Calculated properties

## interstitial C at the coincidence interface of RuAl(110) with N-terminated TiN(111), most stable interstitial site, one solute atom per 1.64 nm², matched at 13:21 surface cells, rotated by 11.3°, TiN strained by 1.7% and -1.2%
r²SCAN results
remark: not checked against measurements; an idealized interface, with no sites tried inside the TiN
interstitial segregation energy with respect to bulk RuAl (negative if segregation is exothermic): -0.27 eV

## F interstitial at the Σ5 (310)[001] symmetric tilt grain boundary in CsCl-type RuAl, one solute atom per 0.84 nm²
RPBE results
remark: not checked against measurements
lowest segregation energy relative to an interstitial site in bulk RuAl (negative = favored): -2.63 eV